Relaxed structures from a DFT study of these cases:
- O on C's site with added H near the interface of nitrided SiO2 on the polar faces of 4H-SiC
- O on C's site near the interface of nitrided SiO2 on the polar faces of 4H-SiC

They can include metastable forms and reference structures, such as a clean host or a free molecule. Learned potentials proposed many of the starting structures, and made any amorphous part.

A periodic cell (C82H4N13O63Si122, net moment 1 μB), relaxed in HSE06:
284
Lattice="11.0972 0 0 -0.4268 11.089 0 -0.4669 -0.38 26.8402" pbc="T T T"
C 8.006 0.712 0.555
C 2.047 2.071 0.728
C 3.305 7.301 0.702
C 0.221 7.955 0.693
C 10.147 2.949 0.817
C 6.354 6.529 0.762
N 5.026 1.391 0.941
C 1.232 5.07 0.884
N 8.395 8.795 0.902
N 5.425 9.576 0.883
N 10.562 10.979 0.915
N 7.115 3.624 0.987
N 4.213 4.298 0.992
N 9.268 5.835 1.027
N 2.469 10.26 0.958
Si 9.749 1.143 1.323
Si 5.045 7.865 1.298
Si 2.009 8.56 1.343
Si 10.065 9.297 1.311
Si 7.125 10.016 1.265
Si 1.596 0.334 1.373
Si 6.702 1.918 1.361
Si 3.779 2.602 1.377
Si 0.783 3.343 1.442
Si 8.794 4.148 1.45
Si 2.964 5.528 1.442
Si 8.066 7.087 1.417
Si 4.159 10.77 1.375
Si 5.861 4.791 1.453
Si -0.142 6.261 1.485
C 9.705 1.144 3.224
C 6.734 1.874 3.245
C 5.013 7.783 3.207
C 2.01 8.507 3.237
C 10.147 9.248 3.22
C 7.155 10.038 3.187
C 1.598 0.39 3.258
C 3.732 2.606 3.269
C 0.766 3.345 3.307
C 8.852 4.101 3.314
C 5.875 4.841 3.316
C 2.901 5.577 3.307
C -0.101 6.299 3.334
C 7.998 7.068 3.291
C 4.165 10.746 3.257
Si 6.31 0.155 3.865
Si 3.307 0.885 3.891
Si 0.322 1.615 3.894
Si 8.431 2.365 3.896
Si 5.447 3.101 3.905
Si 2.473 3.843 3.924
Si 10.568 4.573 3.935
Si 7.576 5.341 3.933
Si 4.601 6.075 3.917
Si 1.61 6.798 3.917
Si 9.708 7.55 3.917
Si 6.718 8.31 3.867
Si 3.73 9.015 3.862
Si 0.742 9.75 3.879
Si 8.862 10.497 3.852
C 6.326 0.157 5.748
C 3.315 0.888 5.778
C 0.326 1.618 5.786
C 8.442 2.364 5.786
C 5.452 3.105 5.793
C 2.466 3.85 5.807
C 10.57 4.581 5.812
C 7.575 5.336 5.812
C 4.597 6.075 5.802
C 1.606 6.802 5.806
C 9.707 7.549 5.804
C 6.714 8.294 5.775
C 3.734 9.016 5.763
C 0.749 9.748 5.776
C 8.866 10.49 5.756
Si 4.199 10.752 6.346
Si 1.609 0.382 6.395
Si 9.716 1.119 6.398
Si 6.737 1.874 6.405
Si 3.745 2.614 6.412
Si 0.755 3.347 6.417
Si 8.854 4.097 6.41
Si 5.868 4.836 6.426
Si 2.893 5.578 6.428
Si -0.11 6.316 6.419
Si 7.996 7.062 6.425
Si 5.01 7.796 6.419
Si 2.029 8.524 6.412
Si 10.142 9.27 6.418
Si 7.16 10.011 6.396
C 4.233 10.762 8.2
C 1.63 0.365 8.288
C 9.723 1.11 8.277
C 6.739 1.881 8.292
C 3.744 2.619 8.293
C 0.752 3.343 8.298
C 8.845 4.102 8.281
C 5.857 4.834 8.314
C 2.887 5.584 8.311
C -0.116 6.322 8.295
C 7.993 7.056 8.317
C 5.002 7.791 8.313
C 2.027 8.536 8.316
C 10.144 9.272 8.316
C 7.164 10.006 8.288
Si 2.558 10.261 8.794
Si 8.012 0.641 8.927
Si 5.029 1.39 8.901
Si 2.048 2.084 8.906
Si 10.107 2.847 8.869
Si 7.146 3.609 8.931
Si 1.173 5.103 8.904
Si 9.279 5.815 8.938
Si 6.28 6.559 8.947
Si 8.435 8.782 8.941
Si 5.46 9.51 8.917
Si -0.081 -0.099 8.952
Si 4.151 4.343 8.956
Si 3.292 7.308 8.975
Si 0.31 8.035 8.96
O 2.938 10.271 10.39
C 10.077 2.842 10.717
C 7.985 0.645 10.821
C 5.004 1.394 10.8
C 2.027 2.073 10.765
C 7.13 3.609 10.823
C 1.154 5.114 10.768
C 9.25 5.795 10.839
C 6.258 6.557 10.842
C 8.422 8.782 10.835
C 5.459 9.493 10.822
C -0.118 -0.09 10.856
C 4.133 4.341 10.863
C 3.245 7.318 10.893
C 0.23 7.984 10.864
Si 0.72 3.339 11.164
Si 9.697 1.154 11.441
Si 6.698 1.888 11.423
Si 8.85 4.063 11.44
Si 7.978 7.053 11.439
Si 7.138 10.005 11.444
Si 4.205 10.755 11.366
Si 3.689 2.596 11.46
Si 5.852 4.83 11.478
Si 2.827 5.553 11.511
Si -0.151 6.256 11.503
Si 4.974 7.777 11.497
Si 10.113 9.283 11.489
Si 1.856 8.386 11.649
Si 1.487 0.48 11.685
H 1.563 9.94 11.761
C 0.7 3.32 12.891
C 9.691 1.174 13.339
C 6.646 1.879 13.29
C 7.979 7.059 13.304
C 7.085 10.009 13.326
C 4.053 10.681 13.27
C 3.658 2.604 13.365
C 8.872 4.043 13.357
C 5.884 4.828 13.391
C 2.803 5.489 13.446
C 4.948 7.72 13.419
C 10.092 9.308 13.403
C -0.158 6.24 13.46
C 1.918 8.402 13.5
C 1.506 0.446 13.634
Si 6.207 0.15 13.902
Si 8.366 2.35 13.919
Si 2.181 3.728 13.895
Si -0.409 4.385 13.907
Si 7.641 5.329 13.924
Si 3.645 8.954 13.943
Si 8.776 10.555 13.945
Si 3.288 0.881 13.987
Si 0.301 1.86 13.964
Si 5.391 3.122 13.981
Si 9.655 7.575 13.973
Si 6.679 8.267 13.966
Si 4.534 5.954 14.058
Si 0.681 9.729 14.136
Si 1.533 6.677 14.154
C 0.693 3.345 15.209
H 6.701 8.275 15.445
O 7.936 5.448 15.537
N 6.256 0.393 15.647
O 3.628 0.951 15.604
O 8.339 2.177 15.557
O 3.467 8.938 15.573
O 8.517 10.729 15.577
N 5.351 3.096 15.742
O 4.545 5.671 15.698
N 9.492 7.76 15.687
N 1.606 6.746 15.921
N 0.715 9.395 15.87
Si 7.874 0.736 16.17
Si 5.031 1.456 16.27
H 0.678 3.335 16.296
Si 2.116 8.402 16.309
Si 8.961 6.309 16.445
Si 4.998 4.485 16.732
O 10.318 5.427 16.743
Si 10.457 8.745 16.735
Si 0.574 6.227 17.224
O 7.847 0.843 17.748
O 6.103 5.16 17.721
O 3.906 3.916 17.831
O 8.182 6.772 17.752
O -0.007 7.654 17.765
O 2.574 8.392 17.837
O 9.744 9.673 17.849
O 4.883 1.503 17.887
Si 6.848 6.337 18.535
O 1.131 5.628 18.645
Si 3.976 2.567 18.738
O 5.924 7.655 18.718
O 0.256 0.647 18.822
O 2.494 1.967 18.931
Si 9.987 10.473 19.224
Si 7.585 0.371 19.258
O 6.002 10.321 19.325
Si 2.442 8.839 19.365
O 2.039 10.402 19.367
Si 1.701 0.728 19.552
O 8.973 -0.236 19.768
Si 5.505 8.826 19.756
O 7.423 5.804 19.94
Si 0.66 6.367 20.049
O 3.917 8.772 20.007
O 7.378 1.72 20.118
O 10.123 6.203 20.14
O 1.405 7.828 20.106
O 4.587 2.76 20.213
O -0.406 9.833 20.576
O 8.902 3.87 20.841
Si 8.787 5.498 20.756
O 1.412 0.875 21.152
O 6.192 8.454 21.161
Si 7.886 2.695 21.317
O 1.174 5.654 21.414
Si 5.104 2.606 21.732
Si 0.199 10.703 21.83
O 6.519 3.384 21.866
O 5.432 1.078 22.177
O 8.562 6.089 22.233
O 7.63 10.393 22.156
O 8.602 1.826 22.483
Si 6.616 9.199 22.511
O 3.972 3.127 22.744
O 10.525 0.096 22.774
O 1.251 9.943 22.801
Si 8.962 0.332 22.994
Si 1.287 5.779 23.013
O 5.349 9.827 23.283
O 7.344 8.139 23.439
Si 7.733 6.589 23.501
O 2.34 6.914 23.459
Si 5.293 0.245 23.557
O 1.829 4.37 23.555
O 6.401 5.692 23.69
O -0.096 6.126 23.759
O 3.733 0.213 23.888
Si 3.186 3.665 24.035
Si 2.034 10.367 24.161
O 8.612 0.018 24.56
O 4.586 7.318 24.679
O 6.146 0.886 24.797
O 4.198 4.683 24.777
Si 5.291 5.866 24.837
O 8.64 6.532 24.817
Si 2.992 7.527 24.793
O 2.554 9.056 24.922
O 1.518 0.144 25.138
O 2.661 2.539 25.07
Si 10.128 6.056 25.117
O -0.034 2.176 25.23
O 8.295 2.368 25.363
Si 7.613 0.874 25.519
O 9.99 4.477 25.491
Si 1.44 1.664 25.692
Si 9.752 2.918 25.841
O 2.554 6.723 26.14
O -0.29 7.149 26.143
O 6.108 5.881 26.223
H 0.804 4.696 26.635

A periodic cell (C82H4N13O63Si122, net moment 1 μB), relaxed in HSE06:
284
Lattice="11.0972 0 0 -0.4268 11.089 0 -0.4669 -0.38 26.8402" pbc="T T T"
C 7.983 0.685 0.553
C 2.025 2.045 0.722
C 3.281 7.274 0.693
C 0.196 7.928 0.683
C 10.123 2.923 0.812
C 6.33 6.5 0.757
N 5.002 1.359 0.937
C 1.207 5.041 0.869
N 8.365 8.768 0.9
N 5.4 9.548 0.881
N 10.537 10.953 0.909
N 7.088 3.589 0.986
N 4.191 4.263 0.981
N 9.235 5.804 1.017
N 2.444 10.232 0.951
Si 9.723 1.117 1.319
Si 5.02 7.836 1.292
Si 1.984 8.532 1.335
Si 10.037 9.27 1.303
Si 7.097 9.989 1.266
Si 1.571 0.307 1.365
Si 6.676 1.885 1.363
Si 3.756 2.57 1.373
Si 0.76 3.315 1.434
Si 8.766 4.117 1.444
Si 5.836 4.759 1.446
Si 2.942 5.495 1.425
Si 8.037 7.058 1.414
Si 4.133 10.74 1.372
Si -0.173 6.229 1.467
C 9.675 1.115 3.22
C 4.988 7.753 3.201
C 1.983 8.474 3.227
C 10.115 9.22 3.211
C 7.122 10.011 3.192
C 1.571 0.361 3.251
C 6.704 1.838 3.252
C 3.709 2.571 3.265
C 0.74 3.315 3.297
C 8.822 4.068 3.309
C 5.849 4.809 3.311
C 2.88 5.539 3.287
C -0.135 6.265 3.312
C 7.97 7.039 3.286
C 4.136 10.715 3.254
Si 6.271 0.122 3.881
Si 3.28 0.851 3.891
Si 0.291 1.586 3.885
Si 8.4 2.333 3.898
Si 5.42 3.071 3.906
Si 2.449 3.807 3.913
Si 10.538 4.539 3.922
Si 7.549 5.311 3.929
Si 4.576 6.045 3.907
Si 1.579 6.751 3.882
Si 9.681 7.52 3.906
Si 6.691 8.281 3.865
Si 3.704 8.985 3.855
Si 0.711 9.72 3.864
Si 8.83 10.469 3.851
C 1.572 6.735 5.75
C 6.271 0.121 5.779
C 3.284 0.854 5.782
C 0.29 1.588 5.773
C 8.405 2.331 5.791
C 5.426 3.076 5.795
C 2.443 3.806 5.795
C 10.538 4.543 5.798
C 7.55 5.309 5.808
C 4.572 6.046 5.794
C 9.681 7.52 5.792
C 6.688 8.268 5.772
C 3.703 8.981 5.754
C 0.716 9.714 5.754
C 8.826 10.463 5.759
Si 1.989 8.45 6.339
Si 1.572 0.352 6.379
Si 9.685 1.091 6.399
Si 6.7 1.842 6.42
Si 3.722 2.577 6.415
Si 0.729 3.314 6.404
Si 8.825 4.065 6.406
Si 5.845 4.809 6.423
Si 2.866 5.535 6.401
Si -0.138 6.277 6.394
Si 7.972 7.037 6.418
Si 4.986 7.77 6.412
Si 10.111 9.244 6.407
Si 7.119 9.983 6.411
Si 4.136 10.71 6.392
C 1.975 8.405 8.18
C 1.583 0.345 8.264
C 9.693 1.088 8.284
C 6.7 1.848 8.311
C 3.73 2.583 8.299
C 0.732 3.315 8.284
C 8.82 4.075 8.278
C 5.842 4.814 8.312
C 2.871 5.532 8.28
C -0.148 6.283 8.27
C 7.975 7.041 8.312
C 4.983 7.773 8.308
C 10.114 9.254 8.306
C 7.112 9.987 8.311
C 4.13 10.71 8.293
Si 2.403 10.117 8.739
Si -0.099 -0.115 8.946
Si 7.987 0.622 8.939
Si 2.032 2.062 8.897
Si 10.09 2.829 8.865
Si 7.125 3.586 8.937
Si 4.139 4.312 8.949
Si 1.155 5.08 8.879
Si 9.257 5.793 8.927
Si 6.264 6.545 8.943
Si 3.274 7.252 8.92
Si 0.281 7.996 8.916
Si 8.405 8.771 8.941
Si 4.993 1.351 8.95
Si 5.396 9.495 8.955
H 2.266 9.584 10.145
C 10.084 2.848 10.716
C 1.154 5.131 10.742
C 8.007 0.645 10.839
C 5.04 1.42 10.848
C 2.033 2.142 10.757
C 7.145 3.623 10.832
C 9.261 5.808 10.828
C 6.268 6.574 10.838
C 3.285 7.239 10.832
C 0.24 8.006 10.831
C 8.405 8.806 10.837
C -0.027 -0.083 10.866
C 4.151 4.339 10.857
C 5.337 9.533 10.868
Si 0.719 3.379 11.152
Si 9.735 1.157 11.447
Si 8.864 4.081 11.437
Si 7.988 7.065 11.432
O 2.572 10.881 11.444
Si 6.733 1.91 11.453
Si 3.715 2.629 11.471
Si 5.863 4.845 11.477
Si 2.837 5.54 11.487
Si -0.133 6.286 11.484
Si 4.962 7.772 11.491
Si 1.934 8.317 11.533
Si 10.132 9.299 11.479
Si 7.101 10.024 11.468
Si 4.203 10.866 11.604
Si 1.581 0.571 11.654
C 0.724 3.349 12.88
C 9.73 1.196 13.344
C 6.698 1.907 13.328
C 7.999 7.08 13.296
C 3.689 2.63 13.387
C 8.904 4.075 13.355
C 5.905 4.852 13.39
C 2.822 5.519 13.425
C -0.135 6.277 13.437
C 4.963 7.737 13.409
C 1.966 8.498 13.396
C 10.12 9.331 13.388
C 7.118 10.029 13.355
C 4.188 10.744 13.46
C 1.563 0.478 13.602
Si 8.416 2.386 13.934
Si 2.206 3.762 13.889
Si -0.378 4.42 13.898
Si 7.663 5.354 13.919
Si 3.691 9 13.944
Si 8.814 10.575 13.95
Si 6.294 0.188 14.006
Si 0.337 1.889 13.952
Si 5.428 3.151 13.998
Si 9.677 7.603 13.957
Si 6.697 8.278 13.965
Si 3.344 0.919 14.069
Si 4.548 5.977 14.052
Si 1.561 6.744 14.09
Si 0.717 9.768 14.09
C 0.721 3.363 15.198
H 6.702 8.266 15.445
O 7.95 5.479 15.532
O 8.428 2.227 15.575
O 3.484 8.922 15.563
O 8.575 10.77 15.585
N 6.346 0.458 15.736
O 3.667 1.017 15.685
O 4.546 5.695 15.693
N 9.507 7.795 15.67
N 5.395 3.138 15.759
N 0.743 9.424 15.827
N 1.621 6.781 15.874
Si 7.969 0.796 16.215
Si 5.095 1.509 16.323
H 0.707 3.348 16.286
Si 2.128 8.421 16.295
Si 8.983 6.341 16.429
Si 5.013 4.523 16.736
O 10.342 5.457 16.709
Si -0.614 8.782 16.705
Si 0.598 6.258 17.188
O 6.121 5.201 17.713
O 8.219 6.796 17.748
O 0.023 7.687 17.731
O 7.978 0.905 17.793
O 3.924 3.952 17.84
O 2.585 8.417 17.822
O 9.787 9.71 17.832
O 4.952 1.565 17.937
Si 6.879 6.368 18.525
O 1.144 5.656 18.614
O 5.963 7.691 18.695
O 0.287 0.674 18.837
Si 4.01 2.615 18.766
O 2.537 1.988 18.961
Si 10.025 10.487 19.223
Si 7.643 0.393 19.278
O 6.045 10.355 19.3
Si 2.469 8.858 19.353
O 2.067 10.423 19.365
Si 1.733 0.748 19.567
Si 5.541 8.86 19.732
O 9.013 -0.251 19.796
O 7.446 5.819 19.927
Si 0.681 6.382 20.029
O 3.952 8.8 19.979
O 10.142 6.221 20.13
O 1.439 7.837 20.092
O 7.419 1.728 20.153
O 4.617 2.83 20.238
O -0.362 9.83 20.562
Si 8.805 5.519 20.75
O 8.923 3.892 20.859
O 6.226 8.479 21.135
O 1.435 0.877 21.168
Si 7.922 2.709 21.348
O 1.188 5.663 21.395
Si 5.129 2.62 21.752
Si 0.22 10.694 21.828
O 6.551 3.382 21.908
O 5.434 1.079 22.165
O 8.562 6.121 22.219
O 7.616 10.425 22.171
O 8.653 1.842 22.506
Si 6.616 9.213 22.501
O 10.536 0.068 22.769
O 3.994 3.119 22.768
O 1.267 9.926 22.796
Si 8.98 0.336 23.008
Si 1.288 5.775 22.997
O 5.326 9.816 23.252
O 7.338 8.153 23.435
Si 5.287 0.238 23.54
O 1.836 4.365 23.53
Si 7.724 6.602 23.489
O 2.332 6.915 23.455
O 6.391 5.705 23.678
O -0.1 6.103 23.744
O 3.73 0.216 23.884
Si 3.182 3.662 24.04
Si 2.038 10.361 24.159
O 8.632 0.015 24.573
O 4.578 7.315 24.686
O 6.148 0.859 24.783
O 4.188 4.685 24.783
Si 5.286 5.863 24.833
O 8.634 6.529 24.802
Si 2.983 7.522 24.792
O 2.557 9.054 24.925
O 1.51 0.136 25.125
O 2.639 2.541 25.072
Si 10.118 6.038 25.099
O -0.054 2.162 25.225
O 8.269 2.357 25.365
Si 7.605 0.856 25.52
O 9.968 4.461 25.478
Si 1.423 1.653 25.686
Si 9.73 2.903 25.836
O 2.533 6.71 26.129
O -0.304 7.127 26.131
O 6.103 5.865 26.218
H 0.778 4.661 26.62

A periodic cell (C82H4N13O63Si122, charge -1), relaxed in HSE06:
284
Lattice="11.0972 0 0 -0.4268 11.089 0 -0.4669 -0.38 26.8402" pbc="T T T"
C 7.991 0.698 0.557
C 2.032 2.058 0.727
C 3.288 7.288 0.701
C 0.204 7.941 0.691
C 10.131 2.936 0.817
C 6.336 6.515 0.763
N 5.009 1.374 0.94
C 1.214 5.055 0.878
N 8.374 8.782 0.904
N 5.407 9.562 0.885
N 10.545 10.966 0.914
N 7.096 3.606 0.987
N 4.197 4.28 0.987
N 9.245 5.82 1.022
N 2.451 10.245 0.955
Si 9.732 1.13 1.329
Si 5.027 7.851 1.304
Si 1.991 8.546 1.345
Si 10.045 9.284 1.314
Si 7.105 10.002 1.275
Si 1.579 0.32 1.375
Si 6.683 1.9 1.368
Si 3.763 2.586 1.382
Si 0.767 3.328 1.444
Si 2.948 5.511 1.438
Si 8.045 7.073 1.423
Si 4.141 10.755 1.381
Si 8.774 4.133 1.452
Si 5.843 4.775 1.454
Si -0.164 6.245 1.48
C 9.685 1.129 3.227
C 4.994 7.769 3.208
C 1.99 8.491 3.234
C 10.124 9.235 3.219
C 7.13 10.026 3.195
C 1.579 0.375 3.256
C 6.713 1.854 3.252
C 3.715 2.588 3.269
C 0.747 3.328 3.304
C 8.829 4.084 3.312
C 5.856 4.826 3.314
C 2.885 5.558 3.298
C -0.125 6.282 3.323
C 7.977 7.054 3.291
C 4.144 10.73 3.259
Si 6.281 0.138 3.886
Si 3.288 0.867 3.9
Si 0.302 1.598 3.901
Si 8.408 2.349 3.905
Si 5.428 3.087 3.913
Si 2.455 3.825 3.924
Si 10.546 4.555 3.933
Si 7.556 5.326 3.938
Si 4.583 6.061 3.92
Si 1.588 6.773 3.905
Si 9.688 7.535 3.918
Si 6.697 8.296 3.877
Si 3.711 9 3.869
Si 0.72 9.736 3.879
Si 8.837 10.483 3.862
C 6.284 0.138 5.776
C 3.293 0.871 5.784
C 0.305 1.597 5.788
C 8.415 2.347 5.79
C 5.434 3.092 5.795
C 2.448 3.828 5.799
C 10.546 4.559 5.803
C 7.556 5.324 5.812
C 4.578 6.063 5.801
C 1.582 6.765 5.776
C 9.687 7.535 5.798
C 6.691 8.282 5.779
C 3.709 8.998 5.764
C 0.725 9.731 5.767
C 8.834 10.477 5.761
Si 1.59 0.36 6.408
Si 9.692 1.105 6.409
Si 6.709 1.859 6.425
Si 3.728 2.598 6.419
Si 0.736 3.329 6.417
Si 8.831 4.081 6.416
Si 5.85 4.824 6.435
Si 2.874 5.555 6.422
Si -0.132 6.293 6.409
Si 7.976 7.052 6.431
Si 4.989 7.786 6.433
Si 1.998 8.482 6.379
Si 10.116 9.259 6.422
Si 7.126 9.997 6.423
Si 4.152 10.729 6.392
C 1.985 8.456 8.239
C 1.617 0.34 8.299
C 9.7 1.102 8.278
C 6.708 1.863 8.306
C 3.733 2.605 8.287
C 0.736 3.327 8.286
C 8.824 4.09 8.281
C 5.845 4.828 8.316
C 2.874 5.553 8.294
C -0.14 6.296 8.276
C 7.978 7.054 8.316
C 4.981 7.787 8.321
C 10.119 9.269 8.308
C 7.119 9.999 8.311
C 4.154 10.733 8.271
Si 2.471 10.146 8.796
Si 7.992 0.633 8.946
Si 4.993 1.372 8.938
Si 2.041 2.079 8.915
Si 10.094 2.839 8.872
Si 7.128 3.597 8.943
Si 1.16 5.088 8.897
Si 9.262 5.808 8.935
Si 0.28 8.011 8.929
Si -0.094 -0.099 8.969
Si 4.141 4.327 8.961
Si 6.266 6.559 8.956
Si 3.277 7.268 8.969
Si 8.41 8.786 8.954
Si 5.406 9.509 8.984
O 2.728 9.735 10.4
C 2.034 2.132 10.75
C 10.08 2.858 10.715
C -0.042 -0.046 10.849
C 7.998 0.652 10.834
C 4.986 1.402 10.817
C 7.133 3.614 10.831
C 1.155 5.126 10.754
C 9.264 5.819 10.831
C 6.268 6.577 10.844
C 0.261 8.018 10.821
C 8.412 8.816 10.84
C 4.148 4.346 10.862
C 3.254 7.26 10.878
C 5.343 9.553 10.883
Si 0.725 3.354 11.154
Si 9.743 1.157 11.435
Si 6.694 1.879 11.435
Si 8.86 4.081 11.435
Si 7.99 7.08 11.433
Si 3.69 2.615 11.463
Si 5.86 4.846 11.476
Si 2.84 5.545 11.497
Si -0.125 6.293 11.479
Si 4.959 7.792 11.494
Si 1.929 8.515 11.492
Si 10.152 9.332 11.471
Si 7.082 10.027 11.459
Si 3.919 10.858 11.527
Si 1.754 0.443 11.692
H 1.204 9.907 11.939
C 0.724 3.343 12.881
C 9.725 1.194 13.333
C 6.676 1.894 13.308
C 8.006 7.077 13.298
C 7.116 10.026 13.346
C 3.683 2.619 13.382
C 8.899 4.069 13.352
C 5.906 4.845 13.39
C 2.827 5.499 13.432
C -0.125 6.274 13.434
C 4.976 7.729 13.42
C 1.999 8.46 13.409
C 10.127 9.33 13.384
C 4.131 10.711 13.42
C 1.557 0.478 13.662
Si 0.34 1.875 13.942
Si 8.403 2.373 13.911
Si 2.204 3.746 13.89
Si -0.377 4.412 13.892
Si 7.663 5.35 13.914
Si 9.687 7.604 13.947
Si 8.815 10.574 13.935
Si 6.255 0.165 13.951
Si 5.418 3.139 13.982
Si 4.554 5.973 14.048
Si 6.704 8.28 13.963
Si 3.699 8.979 13.962
Si 3.324 0.901 14.053
Si 1.578 6.725 14.09
Si 0.735 9.76 14.076
C 0.712 3.363 15.196
H 6.723 8.271 15.444
O 7.949 5.473 15.532
O 8.401 2.214 15.556
O 3.504 8.916 15.589
O 8.573 10.759 15.576
N 6.326 0.435 15.699
O 3.668 1.013 15.677
O 4.556 5.69 15.695
N 9.517 7.783 15.668
N 5.399 3.128 15.751
N 0.751 9.404 15.832
N 1.626 6.77 15.877
Si 7.946 0.777 16.178
Si 5.094 1.494 16.3
H 0.696 3.355 16.284
Si 2.135 8.412 16.291
Si 8.984 6.335 16.422
Si 5.019 4.51 16.723
O 10.338 5.447 16.724
Si -0.603 8.769 16.7
Si 0.598 6.25 17.183
O 6.122 5.186 17.718
O 8.217 6.791 17.744
O 0.02 7.673 17.74
O 7.951 0.887 17.764
O 3.931 3.944 17.836
O 2.581 8.394 17.828
O 9.793 9.696 17.832
O 4.961 1.553 17.924
Si 6.878 6.36 18.515
O 1.146 5.65 18.617
Si 4.016 2.6 18.745
O 5.958 7.682 18.698
O 0.283 0.672 18.834
O 2.54 1.977 18.946
Si 10.02 10.483 19.212
Si 7.634 0.389 19.251
Si 2.465 8.849 19.349
O 6.039 10.347 19.301
O 2.061 10.413 19.365
Si 1.733 0.743 19.554
Si 5.535 8.853 19.729
O 9.006 -0.246 19.778
O 7.443 5.822 19.927
Si 0.679 6.381 20.023
O 3.947 8.795 19.984
O 7.413 1.723 20.134
O 10.14 6.219 20.133
O 1.435 7.836 20.102
O 4.608 2.81 20.23
O -0.374 9.837 20.565
Si 8.802 5.515 20.743
O 8.92 3.886 20.845
O 6.218 8.478 21.137
O 1.439 0.88 21.157
Si 7.915 2.704 21.326
O 1.183 5.664 21.396
Si 5.126 2.617 21.74
Si 0.219 10.704 21.821
O 6.547 3.382 21.889
O 5.44 1.08 22.169
O 8.564 6.102 22.222
O 7.632 10.414 22.166
O 8.64 1.84 22.493
Si 6.623 9.211 22.497
O 10.54 0.088 22.769
O 3.998 3.122 22.764
O 1.264 9.939 22.797
Si 8.981 0.34 23.001
Si 1.288 5.779 22.996
O 5.344 9.823 23.262
O 7.343 8.147 23.428
Si 5.296 0.243 23.545
O 1.84 4.37 23.529
Si 7.731 6.596 23.489
O 2.332 6.919 23.457
O 6.396 5.702 23.684
O -0.096 6.108 23.752
O 3.738 0.216 23.885
Si 3.187 3.666 24.037
Si 2.039 10.369 24.158
O 8.63 0.023 24.567
O 4.579 7.321 24.675
O 6.153 0.871 24.787
O 4.192 4.69 24.781
Si 5.288 5.87 24.836
O 8.64 6.533 24.803
Si 2.985 7.527 24.793
O 2.556 9.058 24.921
O 1.517 0.147 25.127
O 2.646 2.546 25.07
Si 10.123 6.047 25.108
O -0.046 2.171 25.229
O 8.281 2.364 25.365
Si 7.612 0.864 25.524
O 9.975 4.47 25.484
Si 1.43 1.662 25.694
Si 9.739 2.911 25.845
O 2.544 6.72 26.135
O -0.3 7.139 26.136
O 6.102 5.883 26.221
H 0.787 4.677 26.629
